Simulation summary

| formula | space group | system | functional | remark | result |
|---|---|---|---|---|---|
| Ba₂Ir₂BGe₂ | C2/m | neutral Ge-on-B antisite defect, 28-atom simulation cell, with respect to the elemental phases | MACE-MPA-0 (machine-learned potential) | - | defect formation enthalpy ΔHf 0.34 eV |
| CuInTe2 | I-42d | Pb substituting for In, 1 in 8 | optB88-vdW | doubtful: it includes the strain energy of another functional's geometry | ΔE_sub 0.69 eV |
| Ti₂IrNiCu₂Al₂ | P4̄m2 | Cd substituting for Cu (site 1 of 2), substituted fraction x = 1/8 | HSE06 | doubtful: it includes the strain energy of another functional's geometry | ΔE_sub 1.28 eV |
| Ti2RuSi2 | - | (100) film, about 9 Å thick (on the ordered crystal's own axes), with Ta for the outermost Ti | rev-vdW-DF2 | - | calculated band gap Eg 0.00 eV |
| Nb5Co | Cmmm | (010) surface, 13.3 Å film | LDA | - | DOS within ~0.2 eV of EF 1.113 states/eV per atom |
| TaW₂B₄(010) surface | Immm | 8.0-Å-thick slab | r2SCAN | - | DOS within ~0.2 eV of EF 0.416 states/eV per atom |
| SrCaCo₄Ga₂B₂ | C2 | - | HSE06 | - | calculated band gap Eg 0.36 eV |
| Ba₂Sr₂HfTiS₈ | Amm2 | - | vdW-DF-cx | doubtful: it includes the strain energy of another functional's geometry | heat of formation -2.15 eV atom⁻¹ |
| In₃Ga₄P₄As₃ | R3m | neutral In-on-As antisite defect (next to 1 Ga and 3 In), calculated in a cell of 42 atoms | PBEsol | doubtful: it relaxed to a cell whose proportions differ from the given one's by over 8% | total magnetization of the cell 0.444 μ_B; maximum spin magnetic moment on a single atom 0.047 μ_B |
| Zr₂Si (dizirconium silicide) | P31m | Sn substituting for Si (site 1 of 2), substituted fraction x = 1/9 | mBEEF | - | DOS within ~0.4 eV of EF 0.755 states/eV per atom |
| V₃Ir(110) surface | Fm3̄m | 10.5-Å-thick slab | GAM | - | DOS within ~0.2 eV of EF 1.009 states/eV per atom |
| Na₃CrO₄(100) surface | I4̄2m | 10.0-Å-thick slab | HSE06 | - | net magnetization 0.12 Bohr magnetons per atom |
| LaPdCuGa(112̄0) surface | R3m | 4.3-Å-thick slab | AM05 | - | work function 3.47 eV |
| URuGa(101̄0) surface | P6̄2m | 5.8-Å-thick slab | MACE-MPA-0 (machine-learned potential) | - | surface formation energy 1.58 J m-2 |
| GeBi2S4 | R-3m | sheet, 2 layers | r2SCAN | - | IP 6.14 eV |
| CaCuO2 | P4/mmm | Hf substituting for Ca, 1 in 8 | PBEsol | doubtful | ΔE_sub -1.84 eV |
| Mg4Zn3O7 | Imm2 | N substituting for O (site 4 of 7), 7.14% N | r²SCAN+D3(BJ)-ATM | - | total magnetization of the cell 1 μ_B; maximum spin magnetic moment on a single atom 0.454 μ_B |
| AgSnBi(100) surface | I4mm | 8.4-Å-thick slab | r2SCAN | - | mean nearest-neighbor separation 2.916 Å; film thickness (nucleus to nucleus) 6.716 Å; minimum interatomic distance 2.752 Å |
| scheelite-type yttrium vanadate(101) surface | I4₁/a | 9.1-Å-thick slab | PBEsol | - | IP 6.49 eV |
| PdIn | - | slab cut parallel to the (001) plane, thickness ≈ 10 Å, Sn substituted for the outermost In | r2SCAN | doubtful | DOS within ~0.2 eV of EF 0.341 states/eV per atom |
| NiPdPt₆Ge₄ | Pm | - | r2SCAN | - | heat of formation -0.36 eV atom⁻¹ |
| Hf₂CrN₃(001) surface | Immm | 4.6-Å-thick slab | HSEsol | - | work function 3.55 eV |
| Ba₂Sc₂O₅ | C2/c | - | HSE06 | - | a-axis lattice constant 9.398 Å; lattice parameter b 8.297 Å; c-axis lattice parameter 8.170 Å |
| V₄Rh(001) surface | C2/m | 10.5-Å-thick slab | HISS | doubtful: it includes the strain energy of another functional's geometry | surface formation energy 3.06 J m-2 |